DFT results

3-hexyne adsorbed on Si(100)-(2×1), with one H on each dimer atom, 0.85 intact molecules per nm² by ωB97M-V//r²SCAN+rVV10 (remark: not checked against measurements; at best metastable, as a reacted form is lower in r2SCAN+rVV10) => adsorption energy E_ads (negative = exothermic) -0.45 eV
GaCl3(ads) on surface-fluorinated monoclinic-phase HfO2(-111) with 18.3 F per 100 Å², 0.76 intact molecules per nm² by ωB97M-V//r²SCAN+rVV10 (remark: not checked against measurements; counts from the monomer, though the vapour can be largely dimers; the surface is metastable, as it has a lower form; a bond of the surface opens) => adsorption energy E_ads (negative = exothermic) -1.02 eV
NiAl(110) slab with Al/Ni termination carrying adsorbed Al(CH3CH(CH2)CH3)Cl2 by rev-vdW-DF2 (remark: this method missed its lab check) => E_ads (negative if bound) -1.78 eV, formation energy relative to Al(s), CH4(g), HCl(g) and H2(g) -1.39 eV
SiH3OC(CH3)(CHC(CH3)(O)) adsorbed on Si-terminated NiSi2(111) by RPBE//rev-vdW-DF2 (remark: the same calculation in rev-vdW-DF2 missed its lab check; a lower, chelated state may have been missed) => E_ads (negative if bound) -0.32 eV, formation energy referenced to gas-phase CH4, H2O, SiH4 and H2 5.89 eV
CH3I/TiN(100) with mixed N/Ti termination by r²SCAN+rVV10//rev-vdW-DF2 (remark: the same calculation in rev-vdW-DF2 missed its lab check) => E_ads (negative if bound) -0.63 eV, formation energy relative to CH4(g), HI(g) and H2(g) 0.11 eV
(1,5-cyclooctadiene)dimethylplatinum adsorbed on α-cristobalite SiO2(101) with 4.9 single silanols per nm², 0.61 intact molecules per nm² by rev-vdW-DF2//r²SCAN+rVV10 (remark: the same calculation in r2SCAN+rVV10 missed its lab check) => adsorption energy E_ads (negative = exothermic) -0.82 eV
H2 adsorbed on Al-terminated γ-TiAl(110) by r²SCAN+rVV10//rev-vdW-DF2 (remark: the same calculation in rev-vdW-DF2 missed its lab check; the slab's lower magnetic state isn't used) => E_ads (negative if bound) -0.04 eV
hexafluoroacetylacetone (enol) adsorbed on Ru(0001), with a quarter layer of O in hcp hollows (2×2), 0.99 intact molecules per nm² by vdW-DF2 (remark: not checked against measurements) => adsorption energy E_ads (negative = exothermic) -0.35 eV
SiMe3(NHSiMe3) adsorbed on amorphous InGaZnO4 with 6.9 OH per nm², coverage 0.86 per nm², intact by HSE06-D3//r²SCAN+rVV10 (remark: not checked against measurements; one small patch, and a learned potential made the glass; the surface is metastable, as it has a lower form) => adsorption energy E_ads (negative = exothermic) -1.47 eV
C2H6(ads) on clean Mo(110), 0.89 intact molecules per nm² by vdW-DF2 (remark: the same calculation in r2SCAN+rVV10 missed its lab check) => adsorption energy E_ads (negative = exothermic) -0.20 eV
AlMe2Cl adsorbed on Ge(100)-(2×1), with one OH and one H on each dimer, and every OH on the same side of the row, 0.78 intact molecules per nm² by HSE06-D3//r²SCAN+rVV10 (remark: not checked against measurements; counts from the monomer, though the vapour can be largely dimers) => adsorption energy E_ads (negative = exothermic) -1.94 eV
W(CO)6 adsorbate on a fluorinated α-Al2O3(0001) slab, 15.3 bridging F atoms/nm², 0.73 intact molecules per nm² by r²SCAN+rVV10 (remark: not checked against measurements) => adsorption energy E_ads (negative = exothermic) -0.40 eV
AsH3 on suspended monolayer hexagonal BN, 0.74 intact molecules per nm² by ωB97M-V//r²SCAN+rVV10 (remark: not checked against measurements) => adsorption energy E_ads (negative = exothermic) -0.23 eV
SiMe2(NMe2)2 adsorbed on bare bixbyite Y2O3(111), coverage 0.52 per nm², intact by ωB97M-V//r²SCAN+rVV10 (remark: not checked against measurements) => adsorption energy E_ads (negative = exothermic) -1.76 eV
pyridine adsorbed on chlorinated rutile TiO2(110), with 2.6 terminal Cl and 2.6 bridging Cl per nm², 0.87 intact molecules per nm² by RPBE-D3//r²SCAN+rVV10 (remark: not checked against measurements; depends on the slab's thickness) => adsorption energy E_ads (negative = exothermic) -1.34 eV
hexafluoroacetylacetone (enol) adsorbed on bare β-Ga2O3(010), 0.73 intact molecules per nm² by rev-vdW-DF2//r²SCAN+rVV10 (remark: not checked against measurements; the surface is metastable, as it has a lower form; at best metastable, as a reacted form is lower in r2SCAN+rVV10; a bond of the surface opens) => adsorption energy E_ads (negative = exothermic) -1.97 eV
atomic F adsorbed on bare hexagonal La2O3(0001), θ = 0.83 nm⁻² by HSE06-D3//r²SCAN+rVV10 (remark: not checked against measurements) => adsorption energy E_ads (negative = exothermic) -2.68 eV, adsorption energy with respect to 1/2 F2(g) -1.91 eV
EtOH adsorbed on a free monolayer of MoS2, 0.72 intact molecules per nm² by RPBE-D3//r²SCAN+rVV10 (remark: not checked against measurements) => adsorption energy E_ads (negative = exothermic) -0.30 eV
TiF4/C54-TiSi2(111) (Si-terminated) by rev-vdW-DF2 (remark: this method missed its lab check) => E_ads (negative if bound) -0.22 eV, E_f [reference phases: Ti(s), HF(g), H2(g)] -5.93 eV
acetic acid adsorbed on β-Si3N4(0001) with 6.0 NH2 and 6.0 NH per nm², coverage 0.67 per nm², intact by RPBE-D3//r²SCAN+rVV10 (remark: not checked against measurements) => adsorption energy E_ads (negative = exothermic) -0.72 eV
Al(N(CH3)2)2(acac) adsorbed on Al/Ir-terminated IrAl(110), acac: acetylacetonate by rev-vdW-DF2 (remark: this method missed its lab check) => E_ads (negative if bound) -2.65 eV, ΔEf (vs. Al(s), CH4(g), H2O(g), NH3(g), H2(g)) 4.15 eV
hexamethyldisiloxane adsorbed on bare Cu(111), coverage 0.67 per nm², intact by vdW-DF2 (remark: the same calculation in r2SCAN+rVV10 missed its lab check) => adsorption energy E_ads (negative = exothermic) -0.53 eV
MeOH adsorbed on fluorinated rutile SnO2(110), with 4.7 terminal F and 4.7 bridging F per nm², 0.78 intact molecules per nm² by RPBE-D3//r²SCAN+rVV10 (remark: not checked against measurements; depends on the slab's thickness) => adsorption energy E_ads (negative = exothermic) -0.43 eV
C2H4(ads) on CH3C-precovered Rh(111) with a CH3C areal density of 6.0 × 10^14 cm⁻², slab area 1.01 × 10⁻¹⁴ cm² per cell by RPBE//rev-vdW-DF2 (remark: the same calculation in rev-vdW-DF2 missed its lab check on clean surfaces) => E_ads (negative if bound) 0.21 eV, change in adsorption energy relative to the clean surface (positive = weaker binding) 0.72 eV